1. manganese titanium fluoride MnTiF<sub>6</sub> (space group R-3): DFT (PBEsol) net spin moment 0.62 Bohr magnetons per atom